Q: What does DFT-r2SCAN give for CaHfZn2 (P4/mmm)?
A: The bulk modulus K is 70 GPa.

Task: estimate the DFT-r2SCAN result for Cr1 Ni5 (Cmmm).
Answer: bulk modulus K 196 GPa

Q: What does r2SCAN+rVV10 give for ordered SnTe$_{0.2}$S$_{0.8}$ (C2/m)?
A: The bulk modulus K is 50 GPa.

Q: What does DFT-r2SCAN give for ordered Ta$_{0.25}$Nb$_{0.75}$C (Cmmm)?
A: The bulk modulus K is 319 GPa.

Q: What does DFT-r2SCAN give for gamma-Y2Si2O7 (P21/c)?
A: The bulk modulus K is 143 GPa.
When it is measured, the bulk modulus is 112 GPa (γ, ceramic).

Q: What does r2SCAN+rVV10 give for Ag2 Ge1 Mn1 Se4 (Pmn2$_{1}$)?
A: The bulk modulus K is 51 GPa.

Q: What does DFT-r2SCAN give for Mg5TiIn2 (Amm2)?
A: The bulk modulus K is 52 GPa.

Task: estimate the DFT-r2SCAN result for Mg1 Rh2 Y1 (Fm$\bar{3}$m).
Answer: bulk modulus K 119 GPa

Task: estimate the DFT-r2SCAN result for Ba2Ag2ZnO2Se2 (Cmce).
Answer: bulk modulus K 56 GPa

Task: estimate the r2SCAN+U result for Mo2 O7 Sr3 (Immm).
Answer: bulk modulus K 155 GPa

Q: What does DFT-r2SCAN give for Ca2 Hf3 O8 (C2/m)?
A: The bulk modulus K is 126 GPa.

Q: What does DFT-r2SCAN give for Ni1 Sb1 Te1 (Pmn2$_{1}$)?
A: The bulk modulus K is 87 GPa.

Q: What does DFT-r2SCAN give for O12 P3 Ta1 Ti1 (R3c)?
A: The bulk modulus K is 101 GPa.

Task: estimate the DFT-r2SCAN result for Ga1 La6 Zn5 (Cmmm).
Answer: bulk modulus K 50 GPa

Task: estimate the DFT-r2SCAN result for B2 C1 Ni2 Sr1 (I4/mmm).
Answer: bulk modulus K 151 GPa

Q: What does DFT-r2SCAN give for Cu1 Ni6 Zn1 (P$\bar{6}$m2)?
A: The bulk modulus K is 197 GPa.

Q: What does DFT-r2SCAN give for Mg3Pd4Ga4 (Immm)?
A: The bulk modulus K is 97 GPa.

Task: estimate the DFT-r2SCAN result for RuCu4Zn5 (Pmmm).
Answer: bulk modulus K 145 GPa

Task: estimate the DFT-r2SCAN result for Sc5Ru4Zn (P4/mmm).
Answer: bulk modulus K 127 GPa

Task: estimate the r2SCAN+U+rVV10 result for V2I3Br (C2/m).
Answer: bulk modulus K 19 GPa

Task: estimate the DFT-r2SCAN result for As1 Si1 Y2 (Cmcm).
Answer: bulk modulus K 84 GPa

Q: What does r2SCAN+U give for Cu2 Ni1 O2 (C2/c)?
A: The bulk modulus K is 82 GPa.

Q: What does r2SCAN+rVV10 give for Ge1 Pd1 Te3 (C2/m)?
A: The bulk modulus K is 25 GPa.

Task: estimate the r2SCAN+U result for Ba2 Fe2 La1 O7 (I4/mmm).
Answer: bulk modulus K 132 GPa